{"compound": "Sr2VO9P2", "space_group": "No. 9", "method": "r²SCAN+U", "density [g/cm³]": 4.25, "energy above competing phases [meV/atom]": -22}